Relaxed structures from a DFT study of Al at the coincidence interface of W(001) with TiN(001)

They can include metastable forms and reference structures, such as a clean host or a free molecule. Learned potentials proposed many of the starting structures, and made any amorphous part.

A periodic cell (1 Al and 127 W atoms), relaxed in r2SCAN:
128
Lattice="12.676 0 0 0 12.676 0 0 0 12.676" pbc="T T T"
Al 0 0 0
W 3.133 0.001 0
W 6.338 0 0
W 9.542 0 -0.001
W 0 3.136 0
W 3.17 3.171 0
W 6.337 3.168 0
W 9.504 3.171 0
W 0 6.338 0
W 3.168 6.339 0
W 6.338 6.338 0
W 9.507 6.338 0
W 0 9.541 -0.001
W 3.171 9.506 0
W 6.338 9.508 0
W 9.505 9.506 0
W 1.598 1.6 1.598
W 4.756 1.584 1.583
W 7.918 1.584 1.583
W 11.076 1.6 1.598
W 1.583 4.757 1.583
W 4.752 4.753 1.585
W 7.923 4.753 1.584
W 11.092 4.758 1.582
W 1.583 7.92 1.583
W 4.752 7.924 1.584
W 7.923 7.924 1.583
W 11.092 7.92 1.583
W 1.599 11.078 1.598
W 4.756 11.093 1.583
W 7.919 11.093 1.583
W 11.076 11.077 1.599
W -0.001 0 3.133
W 3.17 0 3.171
W 6.337 0 3.167
W 9.505 0 3.17
W 0 3.172 3.17
W 3.166 3.167 3.166
W 6.337 3.168 3.167
W 9.509 3.167 3.166
W 0 6.338 3.167
W 3.167 6.338 3.167
W 6.337 6.338 3.171
W 9.508 6.338 3.167
W 0 9.506 3.17
W 3.166 9.509 3.167
W 6.337 9.509 3.167
W 9.509 9.51 3.166
W 1.583 1.584 4.756
W 4.752 1.584 4.752
W 7.923 1.584 4.752
W 11.092 1.584 4.756
W 1.584 4.753 4.753
W 4.753 4.754 4.753
W 7.922 4.754 4.753
W 11.091 4.753 4.752
W 1.584 7.924 4.752
W 4.753 7.923 4.753
W 7.922 7.923 4.753
W 11.091 7.924 4.752
W 1.583 11.093 4.756
W 4.751 11.093 4.752
W 7.923 11.093 4.752
W 11.092 11.093 4.756
W 0 0 6.338
W 3.167 0 6.338
W 6.338 0 6.338
W 9.508 0.001 6.337
W 0 3.169 6.338
W 3.167 3.168 6.338
W 6.337 3.173 6.338
W 9.508 3.168 6.337
W 0 6.338 6.338
W 3.172 6.338 6.338
W 6.338 6.338 6.338
W 9.503 6.339 6.338
W 0 9.508 6.338
W 3.167 9.509 6.338
W 6.338 9.504 6.338
W 9.508 9.509 6.337
W 1.583 1.584 7.919
W 4.752 1.584 7.923
W 7.924 1.584 7.923
W 11.092 1.584 7.919
W 1.584 4.753 7.923
W 4.753 4.754 7.922
W 7.922 4.754 7.922
W 11.091 4.753 7.923
W 1.584 7.924 7.923
W 4.753 7.923 7.922
W 7.922 7.923 7.922
W 11.091 7.924 7.923
W 1.583 11.093 7.919
W 4.752 11.093 7.923
W 7.924 11.092 7.923
W 11.092 11.093 7.919
W 0 0 9.542
W 3.17 0 9.505
W 6.338 0.001 9.508
W 9.505 0.001 9.505
W 0 3.171 9.505
W 3.166 3.167 9.509
W 6.338 3.168 9.508
W 9.509 3.167 9.508
W 0 6.339 9.508
W 3.167 6.339 9.508
W 6.338 6.338 9.504
W 9.508 6.338 9.508
W -0.001 9.505 9.505
W 3.166 9.51 9.509
W 6.338 9.509 9.508
W 9.509 9.51 9.509
W 1.599 1.6 11.076
W 4.756 1.584 11.092
W 7.919 1.584 11.092
W 11.076 1.599 11.077
W 1.583 4.757 11.092
W 4.752 4.753 11.092
W 7.923 4.753 11.091
W 11.092 4.757 11.092
W 1.583 7.919 11.093
W 4.753 7.924 11.091
W 7.923 7.924 11.09
W 11.093 7.92 11.092
W 1.599 11.077 11.077
W 4.757 11.093 11.092
W 7.919 11.093 11.092
W 11.078 11.077 11.077

A periodic cell (1 Al and 128 W atoms), relaxed in r2SCAN:
129
Lattice="12.676 0 0 0 12.676 0 0 0 12.676" pbc="T T T"
W 3.19 3.149 0.045
W 6.357 3.152 0.037
W 9.506 3.163 0.031
W 0.004 6.338 0.03
W 3.179 6.316 0.033
W 6.346 6.319 0.033
W 9.511 6.331 0.034
W 0.015 9.485 0.036
W 6.373 9.47 0.038
W 9.524 9.498 0.032
W 0.016 12.651 0.046
W 9.526 12.664 0.034
W 12.669 3.174 0.1
W 3.196 9.449 0.051
W 6.396 12.646 0.052
W 3.435 12.411 0.288
W 7.944 1.571 1.618
W 11.1 1.57 1.619
W 1.596 4.744 1.618
W 4.761 4.73 1.615
W 7.926 4.74 1.612
W 11.094 4.748 1.619
W 1.596 7.899 1.618
W 4.771 7.889 1.624
W 7.938 7.905 1.61
W 11.103 7.917 1.611
W 7.955 11.072 1.625
W 11.112 11.081 1.615
W 1.611 1.557 1.65
W 4.809 1.57 1.664
W 1.596 11.035 1.662
W 4.852 10.992 1.706
W 0.008 3.159 3.207
W 3.182 3.152 3.211
W 6.348 3.157 3.202
W 9.513 3.159 3.189
W 0.007 6.33 3.187
W 3.179 6.319 3.2
W 6.342 6.319 3.196
W 9.507 6.336 3.184
W 0.01 9.494 3.201
W 3.184 9.471 3.226
W 6.373 9.47 3.227
W 9.524 9.501 3.196
W 3.197 12.646 3.25
W 0.015 12.66 3.212
W 6.373 12.659 3.227
W 9.525 12.664 3.2
W 11.081 4.762 4.74
W 1.592 1.576 4.783
W 4.764 1.571 4.798
W 7.928 1.573 4.782
W 11.094 1.576 4.77
W 4.758 4.741 4.78
W 1.592 4.75 4.769
W 7.909 4.751 4.763
W 1.594 7.915 4.781
W 4.756 7.906 4.791
W 7.911 7.932 4.764
W 11.092 7.935 4.763
W 1.596 11.079 4.798
W 4.772 11.072 4.808
W 7.938 11.085 4.791
W 11.103 11.086 4.779
W 9.471 3.159 6.325
W 12.659 3.185 6.32
W 0.008 6.371 6.325
W 9.443 6.399 6.297
W 3.177 3.164 6.359
W 6.334 3.159 6.367
W 3.181 6.332 6.365
W 6.33 6.336 6.361
W 0.007 9.508 6.366
W 3.179 9.497 6.378
W 6.342 9.501 6.379
W 9.508 9.512 6.361
W 0.004 12.667 6.36
W 3.179 12.664 6.381
W 6.346 12.665 6.378
W 9.513 12.663 6.366
W 10.887 4.954 7.742
W 1.581 1.587 7.914
W 7.916 1.576 7.947
W 11.054 1.558 7.908
W 4.766 4.749 7.947
W 1.612 4.791 7.906
W 7.887 4.762 7.935
W 1.592 7.928 7.947
W 7.909 7.934 7.946
W 11.082 7.955 7.936
W 11.094 11.079 7.948
W 4.764 1.572 7.954
W 4.758 7.917 7.957
W 1.596 11.079 7.954
W 4.761 11.083 7.966
W 7.926 11.086 7.956
W 12.253 3.593 9.103
W 3.245 3.173 9.523
W 6.353 3.16 9.537
W 9.467 3.185 9.513
W 3.177 6.338 9.533
W 6.334 6.33 9.537
W 9.471 6.372 9.537
W 12.659 6.375 9.514
W 0.008 9.491 9.537
W 3.182 9.486 9.546
W 6.349 9.495 9.541
W 9.513 9.509 9.537
W 12.672 12.598 9.526
W 3.192 12.651 9.547
W 6.359 12.661 9.545
W 9.506 12.668 9.534
W 0.886 2.283 10.419
W 4.796 1.556 11.141
W 7.928 1.576 11.121
W 11.06 1.587 11.111
W 4.764 4.742 11.126
W 7.916 4.749 11.121
W 1.58 4.783 11.109
W 11.053 4.79 11.14
W 1.591 7.915 11.121
W 4.764 7.899 11.126
W 7.928 7.915 11.123
W 11.094 7.927 11.121
W 1.61 11.046 11.14
W 4.809 11.035 11.126
W 7.944 11.079 11.126
W 11.1 11.08 11.126
Al 2.151 1.012 11.68

A periodic cell (1 Al, 36 N, 36 Ti and 70 W atoms), relaxed in r2SCAN with the first 26 atoms held:
143
Lattice="6.3378 6.3378 0 -6.3378 6.3378 0 -0.3245 -0.1591 23.2528" pbc="T T T"
N -2.118 2.062 18.87
N -2.119 6.201 18.91
Ti 0.068 2.067 19.05
Ti -2.116 4.141 18.964
Ti 2.026 4.206 18.97
Ti -4.272 6.193 19.004
Ti 0.036 6.19 19.003
Ti 2.041 8.398 19.037
Ti 0.068 10.536 18.996
N -4.201 4.13 19.093
N -0.037 4.132 19.072
Ti 4.22 6.175 19.131
N -6.37 6.317 19.1
N 2.133 6.314 19.102
N -4.193 8.297 19.132
N -0.04 8.288 19.119
Ti -2.117 8.389 19.137
N -2.12 10.441 19.359
W -0.519 0.673 21.23
W -3.765 3.986 21.232
W -0.496 3.985 21.228
W 2.596 7.008 21.234
W -3.68 7.329 21.275
W -0.574 7.338 21.261
W 2.849 3.907 21.353
W -0.785 10.265 21.368
W -0.247 0.975 1.126
W -3.41 4.135 1.118
W -0.261 4.133 1.115
W 2.903 4.138 1.148
W -3.43 7.287 1.135
W -0.24 7.286 1.135
W 2.913 7.312 1.127
W -0.239 10.476 1.152
W 1.315 2.547 2.7
W -1.848 2.552 2.674
W -5.016 5.719 2.698
W -1.848 5.711 2.678
W 1.319 5.717 2.698
W 4.488 5.725 2.718
W -1.85 8.883 2.733
W 1.326 8.885 2.698
W -0.279 0.966 4.285
W -3.445 4.133 4.281
W -0.273 4.133 4.284
W 2.894 4.132 4.286
W -3.449 7.299 4.29
W -0.277 7.3 4.287
W 2.89 7.303 4.288
W -0.279 10.471 4.286
W -1.873 2.548 5.834
W -1.873 5.718 5.834
W 1.299 2.547 5.871
W -5.052 5.717 5.864
W 1.299 5.717 5.87
W 4.456 5.718 5.889
W -1.882 8.885 5.894
W 1.286 8.885 5.863
W -0.301 0.97 7.437
W -3.486 4.132 7.429
W -0.285 4.132 7.444
W 2.87 4.132 7.443
W -0.301 7.294 7.437
W -0.329 10.469 7.422
W -3.47 7.298 7.456
W 2.868 7.304 7.456
W -1.864 2.56 8.965
W -5.126 5.724 9.021
W -1.865 5.702 8.965
W 1.213 8.879 9.018
W 1.275 2.565 9.08
W 1.274 5.7 9.078
W 4.421 5.736 9.094
W -1.917 8.864 9.096
Al -3.406 4.13 10.29
W 2.77 4.134 10.541
W -0.293 10.467 10.518
W -0.376 1.173 10.565
W -3.493 7.076 10.564
W -0.375 7.089 10.565
W 2.848 7.521 10.563
N -0.017 1.971 12.569
Ti -0.014 4.133 12.608
N 2.173 4.131 12.617
N -4.137 6.296 12.645
N -0.017 6.294 12.571
N 2.201 8.308 12.643
Ti -2.07 2.085 12.697
N -2.084 4.133 12.711
Ti -2.069 6.183 12.702
Ti 2.067 6.183 12.699
Ti -4.271 8.418 12.696
N 0.032 10.469 12.659
Ti -4.194 4.132 12.802
Ti -6.242 6.17 12.768
N 4.272 6.204 12.83
N -2.067 8.397 12.842
Ti 0.096 8.43 12.766
Ti -2.045 10.469 12.804
Ti 0.013 2.011 14.737
N 0.024 4.133 14.716
Ti 0.011 6.254 14.749
N -2.087 2.027 14.793
N -4.196 4.133 14.816
Ti -2.089 4.132 14.797
Ti 2.137 4.132 14.8
N -2.087 6.236 14.798
N 2.128 6.239 14.818
N -6.312 6.25 14.84
Ti -4.175 6.278 14.787
Ti 4.229 6.276 14.78
Ti -2.109 8.331 14.789
Ti 2.161 8.326 14.778
N -4.212 8.365 14.823
N 0.026 8.356 14.842
Ti 0.019 10.469 14.84
N -2.091 10.471 14.874
N 0.02 2.024 16.912
Ti -4.207 4.12 16.895
N -2.1 4.133 16.902
Ti 0.002 4.119 16.886
N 2.121 4.133 16.916
N 0.01 6.246 16.899
N -4.218 6.252 16.914
N 2.11 8.356 16.923
N 0.003 10.469 16.945
Ti -2.096 1.976 16.966
N 4.233 6.225 16.973
Ti -6.357 6.279 16.962
Ti -2.102 6.305 16.956
Ti 2.145 6.271 16.961
Ti -0.028 8.347 16.979
Ti -4.19 8.357 16.984
N -2.106 8.378 16.985
Ti -2.111 10.461 17.017
W -2.147 2.384 22.718
W -2.145 5.562 22.722
W 1.01 5.553 22.746
W 1.005 2.393 22.762
W -5.303 5.549 22.75
W 4.187 5.588 22.839
W 1.04 8.735 22.764
W -2.145 8.702 22.902

A periodic cell (1 Al, 36 N, 36 Ti and 70 W atoms), relaxed in r2SCAN with the first 26 atoms held:
143
Lattice="6.3378 6.3378 0 -6.3378 6.3378 0 -0.3245 -0.1591 23.2528" pbc="T T T"
N -2.118 2.062 18.87
N -2.119 6.201 18.91
Ti 0.068 2.067 19.05
Ti -2.116 4.141 18.964
Ti 2.026 4.206 18.97
Ti -4.272 6.193 19.004
Ti 0.036 6.19 19.003
Ti 2.041 8.398 19.037
Ti 0.068 10.536 18.996
N -4.201 4.13 19.093
N -0.037 4.132 19.072
Ti 4.22 6.175 19.131
N -6.37 6.317 19.1
N 2.133 6.314 19.102
N -4.193 8.297 19.132
N -0.04 8.288 19.119
Ti -2.117 8.389 19.137
N -2.12 10.441 19.359
W -0.519 0.673 21.23
W -3.765 3.986 21.232
W -0.496 3.985 21.228
W 2.596 7.008 21.234
W -3.68 7.329 21.275
W -0.574 7.338 21.261
W 2.849 3.907 21.353
W -0.785 10.265 21.368
W -0.208 0.985 1.123
W -3.37 4.145 1.113
W -0.222 4.144 1.117
W 2.944 4.15 1.147
W -3.39 7.297 1.138
W -0.2 7.298 1.13
W 2.953 7.325 1.127
W -0.197 10.487 1.152
W -1.791 2.568 2.678
W 1.371 2.564 2.697
W -4.958 5.733 2.696
W -1.791 5.727 2.68
W 1.376 5.735 2.695
W 4.547 5.743 2.717
W -1.789 8.9 2.726
W 1.385 8.903 2.7
W -0.201 0.985 4.275
W -3.368 4.154 4.273
W -0.199 4.153 4.287
W 2.97 4.155 4.282
W -3.37 7.321 4.297
W -0.198 7.323 4.277
W 2.968 7.326 4.288
W -0.199 10.493 4.291
W -1.778 5.745 5.841
W -1.778 2.572 5.855
W 1.393 2.572 5.856
W -4.947 5.748 5.863
W 1.394 5.745 5.859
W 4.557 5.744 5.886
W -1.784 8.912 5.872
W 1.388 8.914 5.873
W -0.191 0.991 7.425
W -3.358 4.16 7.42
W -0.18 4.159 7.441
W 2.983 4.168 7.425
W -0.182 7.335 7.421
W -0.192 10.504 7.436
W -3.36 7.335 7.469
W 2.977 7.337 7.461
W -1.752 2.597 9.023
W 1.383 2.605 9.039
W -4.963 5.724 9.033
W -1.742 5.731 8.985
W 1.389 5.743 9.037
W -1.737 8.949 9.032
W 4.553 5.772 9.09
W 1.389 8.938 9.073
Al -3.32 7.308 10.391
W -0.191 1.163 10.527
W -3.081 4.199 10.523
W 2.85 4.181 10.524
W -0.21 7.103 10.527
W -0.176 10.517 10.535
W 2.914 7.451 10.563
N -0.03 1.947 12.543
N -2.209 4.145 12.514
N -0.074 6.286 12.531
Ti -0.036 4.122 12.55
N 2.131 4.1 12.572
Ti -2.102 2.058 12.662
Ti 2.023 6.171 12.685
Ti -2.187 6.257 12.698
Ti -4.249 8.328 12.719
N 2.138 8.276 12.665
N -0.038 10.454 12.706
Ti -4.329 4.135 12.815
Ti -6.35 6.163 12.835
N -4.284 6.222 12.84
N 4.216 6.2 12.829
Ti -0.023 8.406 12.805
Ti -2.09 10.442 12.82
N -2.126 8.371 12.858
Ti -0.027 2.011 14.733
Ti -2.141 4.119 14.713
N -0.024 4.123 14.671
Ti -0.028 6.238 14.726
N -2.127 2.024 14.774
N -4.245 4.116 14.836
Ti 2.092 4.12 14.778
N -2.124 6.221 14.783
N 2.076 6.224 14.812
Ti -4.217 6.261 14.843
Ti 4.16 6.277 14.792
Ti -2.161 8.321 14.837
Ti 2.132 8.307 14.777
N -4.259 8.36 14.824
N -6.367 6.241 14.87
N -0.02 8.34 14.851
N -2.14 10.461 14.882
Ti -0.034 10.452 14.882
N -0.003 2.025 16.91
Ti -4.219 4.107 16.918
N -2.119 4.127 16.873
Ti -0.027 4.117 16.869
N 2.095 4.129 16.912
N -4.242 6.243 16.945
N -0.009 6.236 16.895
N 2.09 8.349 16.924
Ti -2.115 1.984 16.962
N 4.212 6.223 16.974
Ti -6.388 6.279 16.969
Ti -2.115 6.283 16.953
Ti 2.123 6.264 16.963
Ti -0.046 8.335 16.977
Ti -4.214 8.357 16.99
N -2.126 8.369 16.993
Ti -2.134 10.458 17.023
N -0.019 10.463 16.961
W -2.125 2.389 22.72
W -5.282 5.558 22.749
W -2.123 5.569 22.722
W 1.032 5.557 22.748
W 1.026 2.399 22.762
W 4.209 5.595 22.837
W 1.06 8.74 22.764
W -2.126 8.708 22.9

A periodic cell (1 Al, 36 N, 36 Ti and 70 W atoms), relaxed in r2SCAN with the first 26 atoms held:
143
Lattice="6.3378 6.3378 0 -6.3378 6.3378 0 -0.3245 -0.1591 23.2528" pbc="T T T"
N -2.118 2.062 18.87
N -2.119 6.201 18.91
Ti 0.068 2.067 19.05
Ti -2.116 4.141 18.964
Ti 2.026 4.206 18.97
Ti -4.272 6.193 19.004
Ti 0.036 6.19 19.003
Ti 2.041 8.398 19.037
Ti 0.068 10.536 18.996
N -4.201 4.13 19.093
N -0.037 4.132 19.072
Ti 4.22 6.175 19.131
N -6.37 6.317 19.1
N 2.133 6.314 19.102
N -4.193 8.297 19.132
N -0.04 8.288 19.119
Ti -2.117 8.389 19.137
N -2.12 10.441 19.359
W -0.519 0.673 21.23
W -3.765 3.986 21.232
W -0.496 3.985 21.228
W 2.596 7.008 21.234
W -3.68 7.329 21.275
W -0.574 7.338 21.261
W 2.849 3.907 21.353
W -0.785 10.265 21.368
W -0.206 0.963 1.123
W -3.37 4.124 1.113
W -0.222 4.122 1.117
W 2.944 4.127 1.147
W -3.388 7.275 1.136
W -0.201 7.277 1.129
W 2.953 7.303 1.128
W -0.197 10.465 1.151
W -1.79 2.537 2.676
W 1.373 2.531 2.696
W -4.956 5.701 2.701
W -1.791 5.697 2.682
W 1.375 5.702 2.695
W 4.549 5.709 2.711
W -1.791 8.867 2.733
W 1.384 8.871 2.695
W -0.2 0.942 4.274
W -3.368 4.112 4.272
W -0.199 4.113 4.287
W 2.97 4.111 4.282
W -3.37 7.278 4.29
W -0.199 7.281 4.278
W 2.969 7.282 4.294
W -0.199 10.45 4.29
W -1.778 2.521 5.841
W 1.394 2.521 5.859
W -4.949 5.689 5.874
W -1.778 5.694 5.854
W 1.394 5.694 5.854
W 4.555 5.692 5.867
W -1.78 8.86 5.89
W 1.391 8.855 5.861
W -0.182 0.931 7.42
W -3.357 4.106 7.42
W -0.18 4.107 7.44
W 2.983 4.098 7.425
W -0.19 7.274 7.425
W -0.191 10.434 7.435
W -3.361 7.267 7.46
W 2.979 7.268 7.468
W -1.739 2.534 8.986
W 1.389 2.524 9.038
W -1.754 5.669 9.022
W 1.384 5.662 9.037
W 4.602 5.653 9.03
W 1.375 8.88 9.034
W -4.949 5.666 9.072
W -1.784 8.83 9.094
Al 3.018 7.295 10.388
W -0.207 1.159 10.525
W -3.081 4.064 10.523
W 2.85 4.084 10.524
W -0.192 7.099 10.528
W -0.175 10.422 10.535
W -3.427 7.149 10.563
N -0.074 1.977 12.527
N -2.209 4.119 12.513
N -0.03 6.318 12.546
Ti -0.036 4.143 12.551
N 2.131 4.162 12.572
Ti -2.185 2.008 12.691
Ti -2.103 6.207 12.668
N -4.199 6.329 12.666
Ti 2.091 6.274 12.723
Ti -4.317 8.43 12.682
N -0.039 10.484 12.706
Ti -4.328 4.13 12.815
Ti -6.363 6.195 12.809
N -2.118 8.403 12.841
Ti -0.012 8.437 12.833
N 2.051 8.383 12.84
Ti -2.091 10.498 12.82
N 4.211 6.23 12.852
Ti -0.025 2.027 14.716
Ti -2.141 4.145 14.713
N -0.025 4.142 14.671
Ti -0.028 6.254 14.745
N -2.124 2.043 14.778
Ti 2.091 4.145 14.78
N -4.245 4.151 14.836
N -2.126 6.241 14.78
N 2.08 6.246 14.82
N -6.357 6.266 14.85
Ti -4.204 6.299 14.785
Ti 4.177 6.285 14.831
Ti -2.18 8.33 14.799
Ti 2.123 8.341 14.837
N -4.263 8.381 14.816
N -0.029 8.366 14.872
N -2.139 10.48 14.883
Ti -0.033 10.486 14.881
N 0.001 2.035 16.908
Ti -4.219 4.132 16.918
N -2.119 4.139 16.874
Ti -0.027 4.123 16.868
N 2.095 4.136 16.912
N -0.013 6.245 16.898
N -4.238 6.259 16.915
Ti -2.109 1.996 16.964
N 4.214 6.234 16.982
Ti -6.375 6.291 16.96
Ti -2.12 6.296 16.95
Ti 2.119 6.272 16.969
Ti -0.057 8.348 16.985
Ti -4.211 8.364 16.988
N -2.127 8.381 16.986
N 2.086 8.365 16.954
Ti -2.133 10.463 17.023
N -0.018 10.478 16.961
W -2.124 2.378 22.718
W -5.283 5.546 22.75
W 1.033 5.545 22.746
W -2.122 5.558 22.722
W 1.025 2.388 22.762
W 4.208 5.585 22.837
W 1.062 8.728 22.761
W -2.126 8.698 22.901

A periodic cell (1 Al, 36 N, 36 Ti and 71 W atoms), relaxed in r2SCAN with the first 26 atoms held:
144
Lattice="6.3378 6.3378 0 -6.3378 6.3378 0 -0.3245 -0.1591 23.2528" pbc="T T T"
N -2.118 2.062 18.87
N -2.119 6.201 18.91
Ti 0.068 2.067 19.05
Ti -2.116 4.141 18.964
Ti 2.026 4.206 18.97
Ti -4.272 6.193 19.004
Ti 0.036 6.19 19.003
Ti 2.041 8.398 19.037
Ti 0.068 10.536 18.996
N -4.201 4.13 19.093
N -0.037 4.132 19.072
Ti 4.22 6.175 19.131
N -6.37 6.317 19.1
N 2.133 6.314 19.102
N -4.193 8.297 19.132
N -0.04 8.288 19.119
Ti -2.117 8.389 19.137
N -2.12 10.441 19.359
W -0.519 0.673 21.23
W -3.765 3.986 21.232
W -0.496 3.985 21.228
W 2.596 7.008 21.234
W -3.68 7.329 21.275
W -0.574 7.338 21.261
W 2.849 3.907 21.353
W -0.785 10.265 21.368
W -0.219 0.975 1.113
W -3.382 4.135 1.103
W -0.234 4.134 1.103
W 2.932 4.138 1.137
W -3.402 7.286 1.123
W -0.212 7.288 1.121
W 2.941 7.315 1.114
W -0.21 10.476 1.139
W 1.355 2.548 2.677
W -1.808 2.554 2.656
W -4.975 5.718 2.684
W -1.809 5.712 2.66
W 1.359 5.719 2.675
W 4.53 5.726 2.7
W -1.808 8.885 2.716
W 1.367 8.887 2.683
W -0.224 0.964 4.259
W -3.393 4.133 4.256
W -0.221 4.134 4.258
W 2.947 4.134 4.267
W -3.394 7.3 4.267
W -0.222 7.304 4.262
W 2.945 7.305 4.264
W -0.224 10.472 4.272
W -1.809 2.545 5.814
W 1.368 2.545 5.827
W -1.809 5.724 5.815
W 1.368 5.723 5.826
W -4.984 5.715 5.852
W 4.53 5.715 5.865
W -1.808 8.891 5.87
W 1.355 8.89 5.851
W -0.222 0.946 7.404
W -3.405 4.134 7.397
W -0.207 4.134 7.39
W 2.964 4.133 7.409
W -3.397 7.3 7.407
W -0.222 7.321 7.405
W 2.941 7.305 7.408
W -0.235 10.47 7.431
W -1.823 2.528 8.928
W -1.825 5.739 8.928
W 1.399 2.508 8.979
W 1.398 5.761 8.978
W -4.994 5.692 9.056
W 4.523 5.726 9.082
W -1.816 8.878 9.085
W 1.342 8.915 9.056
Al -0.217 4.134 10.155
W -0.275 1.179 10.528
W -3.082 4.132 10.508
W 2.8 4.135 10.524
W -0.276 7.086 10.527
W -0.228 10.472 10.54
W -3.451 7.157 10.553
W 2.889 7.448 10.553
N -0.038 1.975 12.597
N -2.184 4.133 12.567
N 2.137 4.132 12.635
N -0.037 6.291 12.601
Ti -2.101 2.052 12.692
Ti -2.103 6.214 12.698
Ti 2.047 6.19 12.719
N -4.189 6.313 12.683
N 2.148 8.293 12.682
Ti -4.293 8.412 12.717
N -0.019 10.47 12.694
Ti -4.3 4.134 12.785
Ti -0.015 4.134 12.777
Ti -6.312 6.19 12.779
Ti 0.029 8.411 12.774
Ti -2.083 10.468 12.797
N 4.237 6.205 12.854
N -2.1 8.396 12.861
N -2.117 2.029 14.793
Ti -0.012 2.004 14.767
N -4.234 4.134 14.822
Ti -2.146 4.132 14.751
N -0.013 4.133 14.786
Ti 2.121 4.132 14.836
N -2.117 6.236 14.798
N 2.1 6.241 14.834
Ti -4.199 6.276 14.806
Ti -0.014 6.263 14.778
Ti 4.194 6.281 14.804
Ti -2.144 8.325 14.811
Ti 2.139 8.33 14.797
N -4.238 8.364 14.839
N -6.345 6.25 14.853
N -0.007 8.356 14.855
N -2.121 10.471 14.885
Ti -0.015 10.468 14.865
N 0.007 2.023 16.925
Ti -4.22 4.119 16.912
N -2.12 4.133 16.889
Ti -0.023 4.12 16.873
N 2.108 4.133 16.932
N -4.232 6.25 16.92
N -0.003 6.248 16.912
N 2.096 8.358 16.928
Ti -2.108 1.986 16.967
N 4.222 6.226 16.979
Ti -6.373 6.277 16.972
Ti -2.114 6.294 16.957
Ti 2.133 6.272 16.972
Ti -0.043 8.35 16.989
Ti -4.201 8.358 16.993
N -2.118 8.377 16.991
Ti -2.117 10.461 17.03
N -0.009 10.471 16.954
W -2.131 2.385 22.709
W -5.288 5.551 22.743
W -2.129 5.563 22.712
W 1.025 5.551 22.737
W 1.018 2.394 22.753
W 4.202 5.591 22.83
W 1.055 8.734 22.756
W -2.132 8.702 22.893

A periodic cell (1 Al, 36 N, 36 Ti and 70 W atoms), relaxed in r2SCAN with the first 26 atoms held:
143
Lattice="6.3378 6.3378 0 -6.3378 6.3378 0 -0.3245 -0.1591 23.2528" pbc="T T T"
N -2.118 2.062 18.87
N -2.119 6.201 18.91
Ti 0.068 2.067 19.05
Ti -2.116 4.141 18.964
Ti 2.026 4.206 18.97
Ti -4.272 6.193 19.004
Ti 0.036 6.19 19.003
Ti 2.041 8.398 19.037
Ti 0.068 10.536 18.996
N -4.201 4.13 19.093
N -0.037 4.132 19.072
Ti 4.22 6.175 19.131
N -6.37 6.317 19.1
N 2.133 6.314 19.102
N -4.193 8.297 19.132
N -0.04 8.288 19.119
Ti -2.117 8.389 19.137
N -2.12 10.441 19.359
W -0.519 0.673 21.23
W -3.765 3.986 21.232
W -0.496 3.985 21.228
W 2.596 7.008 21.234
W -3.68 7.329 21.275
W -0.574 7.338 21.261
W 2.849 3.907 21.353
W -0.785 10.265 21.368
W -0.214 0.956 1.131
W -3.378 4.116 1.12
W -0.23 4.116 1.118
W -3.396 7.268 1.138
W -0.209 7.27 1.134
W 2.944 7.296 1.129
W 2.936 4.12 1.154
W -0.205 10.457 1.153
W -1.802 2.528 2.679
W 1.361 2.522 2.698
W -4.967 5.691 2.704
W -1.803 5.687 2.687
W 1.364 5.694 2.701
W 4.535 5.7 2.719
W -1.802 8.857 2.737
W 1.373 8.861 2.705
W -0.215 0.929 4.294
W -3.383 4.097 4.287
W -0.215 4.1 4.286
W 2.953 4.098 4.296
W -3.387 7.264 4.293
W -0.215 7.268 4.286
W 2.952 7.27 4.291
W -0.215 10.435 4.291
W -1.798 2.504 5.839
W 1.372 2.502 5.852
W -4.972 5.67 5.877
W -1.798 5.677 5.859
W 1.373 5.677 5.868
W 4.539 5.673 5.883
W -1.802 8.842 5.896
W 1.366 8.841 5.884
W -3.377 4.082 7.44
W -0.201 4.084 7.444
W 2.957 4.085 7.445
W -0.212 7.254 7.441
W -0.224 10.41 7.433
W -0.21 0.899 7.463
W -3.386 7.251 7.456
W 2.952 7.256 7.457
W -1.774 2.504 8.971
W 1.386 2.514 9.015
W -1.773 5.648 9.02
W -4.968 5.615 9.056
W 4.518 5.638 9.053
W 1.352 5.659 9.068
W -1.809 8.805 9.095
W 1.365 8.839 9.078
Al -0.223 1.06 10.449
W 2.945 7.371 10.548
W -0.219 10.403 10.52
W -3.041 4.034 10.562
W 2.818 4.065 10.553
W -3.488 7.137 10.555
W -0.258 7.064 10.557
N -2.185 4.139 12.526
N -0.025 2.02 12.628
Ti -0.024 4.127 12.606
N 2.14 4.147 12.608
N -0.047 6.314 12.575
Ti -2.072 2.058 12.691
Ti -2.107 6.226 12.679
Ti 2.024 6.199 12.701
N -4.208 6.355 12.654
N 2.142 8.316 12.671
Ti -4.3 8.442 12.723
N -0.027 10.51 12.669
Ti -4.325 4.223 12.778
Ti -6.347 6.254 12.828
N 4.226 6.27 12.794
N -2.095 8.415 12.849
Ti 0.029 8.447 12.789
Ti -2.07 10.508 12.802
Ti -2.138 4.146 14.714
N -0.014 4.154 14.706
Ti -0.018 6.267 14.746
N -2.12 2.048 14.783
Ti -0.015 2.039 14.781
N -4.234 4.156 14.814
Ti 2.113 4.152 14.803
Ti -4.2 6.296 14.794
N -2.117 6.253 14.785
N 2.092 6.259 14.821
Ti 4.176 6.293 14.798
Ti -2.143 8.347 14.798
N -4.242 8.386 14.835
N -0.006 8.373 14.847
Ti 2.141 8.352 14.768
N -6.351 6.274 14.854
N -2.125 10.492 14.874
Ti -0.019 10.492 14.851
N 0.005 2.039 16.928
Ti -4.218 4.128 16.905
N -2.118 4.142 16.874
Ti -0.024 4.131 16.875
N 2.104 4.142 16.918
Ti -6.373 6.289 16.949
N -4.232 6.26 16.917
N -0.006 6.254 16.896
N 2.094 8.367 16.924
N -0.011 10.48 16.949
Ti -2.115 1.996 16.959
N 4.217 6.238 16.971
Ti -2.115 6.301 16.951
Ti 2.128 6.28 16.963
Ti -4.202 8.367 16.987
N -2.119 8.385 16.987
Ti -0.043 8.353 16.979
Ti -2.123 10.47 17.025
W -2.129 2.374 22.719
W 1.029 5.541 22.748
W -2.126 5.555 22.725
W 1.02 2.384 22.763
W -5.287 5.542 22.751
W 4.205 5.581 22.841
W 1.056 8.724 22.768
W -2.131 8.695 22.903
